MgAc$_2$NiO$_6$ (#225), S$_\text{O}$, 1 in every 24 substituted by r²SCAN -> lattice constant a 7.909 Å, average nearest-neighbor distance at the 2-coordinate dopant site 2.168 Å, volume change per atom 3.667 %
W$_5$Ag$_3$ (#71) by r²SCAN -> lattice constant a 3.308 Å, lattice parameter b 4.573 Å, lattice parameter c 17.15 Å, density 15.91 g/cm³, mean nearest-neighbour distance 2.665 Å, shortest interatomic distance 2.623 Å
Ni$_5$Al (#65) by r²SCAN -> lattice constant a 3.529 Å, lattice parameter b 10.50 Å, lattice parameter c 3.500 Å
ZnGa$_2$Se$_4$ (#111), Bi$_\text{Se}$, 1 in every 16 substituted by HSE -> lattice constant a 5.510 Å, lattice parameter c 5.741 Å, average nearest-neighbor distance at the 3-coordinate dopant site 2.699 Å, volume change per atom 2.588 %
BaCa$_2$P$_2$ (#164) by r²SCAN -> lattice constant a 4.767 Å, lattice parameter c 7.854 Å
ScCo2ZnGe2 (P-3m1), Ni substituting for Co, 1 in 12 by r²SCAN -> lattice constant a 3.973 Å, lattice parameter c 6.285 Å, average nearest-neighbor distance at the 7-coordinate dopant site 2.441 Å, volume change per atom 0.212 %
Zr$_2$PtPdGa$_2$ (#38) by r²SCAN -> lattice constant a 5.906 Å, lattice parameter b 4.476 Å, lattice parameter c 7.758 Å, density 10.10 g/cm³, mean nearest-neighbour distance 2.704 Å, average distance from Ga to its 11 nearest neighbors 2.866 Å
LiC$_2$H$_3$O$_5$ (#1) by GGA-PBEsol -> lattice constant a 3.430 Å, lattice parameter b 5.061 Å, lattice parameter c 6.091 Å
YLu$_2$ScO$_6$ (#146), S$_\text{O}$ (site 1 of 2), 1 in every 24 substituted by HSE -> lattice constant a 5.636 Å, lattice parameter c 14.89 Å, average nearest-neighbor distance at the 4-coordinate dopant site 2.514 Å, volume change per atom 2.447 %
ZrBr$_2$I$_2$ (#2), Ti$_\text{Zr}$, 1 in every 6 substituted by r2SCAN+D3(BJ) -> lattice constant a 6.988 Å, lattice parameter b 7.087 Å, lattice parameter c 7.907 Å, average nearest-neighbor distance at the 2-coordinate dopant site 2.349 Å, volume change per atom -1.290 %
Li$_4$CuBr$_5$ (#160), Se$_\text{Br}$ (site 3 of 5), 1 in every 15 substituted by r²SCAN -> lattice constant a 4.069 Å, lattice parameter c 50.70 Å, average nearest-neighbor distance at the 4-coordinate dopant site 2.359 Å, volume change per atom -0.530 %
Fe$_2$Ga$_2$S$_5$, In$_\text{Fe}$ in a sheet, 1 in every 8 substituted by r²SCAN (remark: not the ground state) -> lattice constant a 3.663 Å, separation of the outermost nuclei along the surface normal 11.90 Å, average nearest-neighbor distance at the 7-coordinate dopant site 2.680 Å, per-atom area change ΔA/A$_0$ 8.339 %